[r2SCAN with HSE06 band edges] CaGa2S4 (Fddd), Ga on S's site, site 32h at 0.0 0.34 0.5, in the growth that favours it most (remark: further charges may be stable): energy of defect formation with the Fermi level at the gap centre = 2.81 eV